Calculated properties

AgGaSi3H2Br2Cl (C2/m)
functional: r2SCAN meta-GGA
density: 3.52 g/cm³
energy above competing phases: 63 meV/atom
cohesive energy: 3.21 eV/atom

RbBe2(BO3)F2 (R32)
functional: r2SCAN meta-GGA
density: 2.96 g/cm³
energy above competing phases: -31 meV/atom
cohesive energy: 5.80 eV/atom

CoRuAl2 (Fm-3m)
functional: r2SCAN meta-GGA
density: 7.17 g/cm³
energy above competing phases: -13 meV/atom
cohesive energy: 5.19 eV/atom
states at Fermi level: 0.28 per eV per atom

Cs2YCuP2 (P-4m2)
functional: r²SCAN+rVV10
density: 4.63 g/cm³
energy above competing phases: 132 meV/atom
cohesive energy: 3.63 eV/atom

Pt2Hf7N6 (P6_3/mmc)
functional: r2SCAN meta-GGA
density: 14.74 g/cm³
energy above competing phases: 116 meV/atom
cohesive energy: 7.30 eV/atom
states at Fermi level: 0.30 per eV per atom

TiGe2 (Cmcm)
functional: DFT-LDA
density: 7.01 g/cm³
energy above competing phases: 9 meV/atom
states at Fermi level: 0.28 per eV per atom
measured: TiGe2 (TiSi2 type, Fddd): density = 6.69 g/cm³ (X-ray)

Rb4Hf5O12 (P-3)
functional: r²SCAN+rVV10
density: 7.15 g/cm³
energy above competing phases: 33 meV/atom
cohesive energy: 6.60 eV/atom

Cu4Be (P2_1/m), treated as non-magnetic
functional: r2SCAN meta-GGA
density: 8.09 g/cm³
states at Fermi level: 0.293 per eV per atom

AgCo3O6 (Cmcm)
functional: r2SCAN meta-GGA
density: 5.14 g/cm³
energy above competing phases: 65 meV/atom
cohesive energy: 4.42 eV/atom
states at Fermi level: 0.53 per eV per atom

Ag2PO3F (C2/c)
functional: r2SCAN meta-GGA
density: 5.54 g/cm³
energy above competing phases: 4 meV/atom
cohesive energy: 4.23 eV/atom

Tc3H (P6_3/mmc)
functional: DFT (PBEsol)
density: 11.16 g/cm³
energy above competing phases: 18 meV/atom
states at Fermi level: 0.66 per eV per atom

Cs12Pd5C10 (R-3)
functional: r2SCAN meta-GGA
density: 4.86 g/cm³
energy above competing phases: 54 meV/atom
cohesive energy: 3.88 eV/atom
states at Fermi level: 0.37 per eV per atom

Cs2K2Mg3F10 (I4/mmm)
functional: r²SCAN+rVV10
density: 4.05 g/cm³
energy above competing phases: 5 meV/atom
cohesive energy: 4.57 eV/atom

CaSO4 (I4_1/a)
functional: r2SCAN meta-GGA
density: 3.31 g/cm³
cohesive energy: 5.07 eV/atom
measured: CaSO4 (Cmcm): cohesive energy = 2887.8 kJ/mol (298 K, enthalpy of atomisation at 298.15 K); CaSO4 (anhydrite, Cmcm): density = 2.963 g/cm³ (calculated from X-ray cell)

LiCd8Be6AlTe16 (P-4)
functional: r²SCAN+rVV10
density: 5.47 g/cm³
energy above competing phases: 27 meV/atom
cohesive energy: 2.99 eV/atom

Ni6AuGe (P4/mmm)
functional: r2SCAN meta-GGA
density: 11.05 g/cm³
energy above competing phases: 83 meV/atom
cohesive energy: 4.44 eV/atom
states at Fermi level: 0.96 per eV per atom

TbYSb2 (P4/mmm)
functional: r2SCAN meta-GGA
density: 6.80 g/cm³
energy above competing phases: 0 meV/atom
states at Fermi level: 0.11 per eV per atom

Ag2HgSI2 (Cmc2_1)
functional: r²SCAN+rVV10
density: 6.34 g/cm³
energy above competing phases: 5 meV/atom
cohesive energy: 2.44 eV/atom
measured: Ag2HgSI2 (orthorhombic): density = 6.35 g/cm³ (X-ray density)

Ca2NiSi3 (Fmmm)
functional: r2SCAN meta-GGA
density: 3.11 g/cm³
energy above competing phases: 8 meV/atom
cohesive energy: 4.41 eV/atom
states at Fermi level: 0.37 per eV per atom

MnCo3Al4 (R-3m)
functional: r2SCAN meta-GGA
density: 5.83 g/cm³
energy above competing phases: 52 meV/atom
cohesive energy: 4.40 eV/atom
states at Fermi level: 0.32 per eV per atom

Lu4Sc2Hf4C8Bi (P2/m)
functional: r2SCAN meta-GGA
density: 9.79 g/cm³
cohesive energy: 6.78 eV/atom
states at Fermi level: 0.18 per eV per atom

Mg4V2O9 (P-3c1)
functional: r2SCAN meta-GGA
density: 3.83 g/cm³
energy above competing phases: 70 meV/atom
cohesive energy: 5.57 eV/atom

IrN6F (Pnma)
functional: r²SCAN+rVV10
density: 3.77 g/cm³
energy above competing phases: 108 meV/atom
cohesive energy: 4.84 eV/atom

Rb2AgTaO4 (P4/mmm)
functional: r2SCAN meta-GGA
density: 6.58 g/cm³
energy above competing phases: 29 meV/atom
cohesive energy: 5.04 eV/atom